Simulation summary

Q: What does r2SCAN+rVV10 with independent particles and r2SCAN+rVV10's gap, where absorption reaches 1 per μm give for orthorhombic ordered NaMg$_{0.5}$Cd$_{0.5}$P (Ibam)?
A: The photon energy at which the absorption coefficient reaches 1 μm⁻¹ is 1.59 eV.

Q: What does linear response in r2SCAN give for tetragonal PdAu$_{2}$ (I4/mmm)?
A: The electron-phonon mass enhancement parameter λ at the r2SCAN level is 0.13.

Q: What does r²SCAN give for TiAuAl (P63/mmc)?
A: The net magnetization is 0.0 μB per atom.

Task: estimate the r2SCAN+rVV10 result for tetragonal SrGa$_{2}$Cl$_{8}$ (I$\bar{4}$).
Answer: enthalpy of formation -1.8 eV per atom

Q: What does AMSET in r2SCAN give for wurtzite beryllium monosulfide (temperature: 300, carriers: electrons, doping: 19)?
A: The AMSET electron drift mobility at T = 300 K is 541 cm²/(V s), the S (AMSET, n$_{e}$ = 10¹⁹ cm⁻³, T = 300 K) is -241 μV K⁻¹ and the maximum n-type power factor at 300 K (AMSET) is 13.1 μW/(cm K²).

Q: What does r²SCAN give for orthorhombic RbIrSn$_{2}$ (Cmcm)?
A: The 300 K resistivity of 8-nm-wide square nanowires calculated with the r²SCAN functional is 41.0 micro-ohm cm.

Task: estimate the r2SCAN+rVV10 result for monoclinic LaBiOS$_{2}$ (remark: without LO-TO splitting).
Answer: highest optical phonon frequency at Γ 503 cm⁻¹

Task: estimate the r²SCAN result for trigonal NiZrSe$_{2}$ (P3m1).
Answer: net magnetization 0.0 μB per atom

Q: What does vdW-DF3-opt2 give for trigonal AgCd$_{2}$NbF$_{6}$ (P$\bar{3}$1m)?
A: The ρ is 5.67 g/cm³, the signed distance to the hull of all other phases (positive above) is 63 meV atom⁻¹ and the density of states at the Fermi level is 0.09 per eV per atom.

Q: What does r²SCAN give for tetragonal ordered Mg$_{0.75}$Zn$_{0.25}$O (I4/mmm) (gap: HSE06, wavelength: 589, thickness: 500)?
A: The computed Kane energy at the minimum direct band gap is 10.41 eV.

Q: What does r2SCAN+U give for monoclinic BaNiF$_{5}$ (C2/m)?
A: The net magnetization is 0.0 μB per atom.

Q: What does r²SCAN give for Ho3Mg2Sb4 (R-3m)?
A: The volume per atom is 28 Å³ per atom.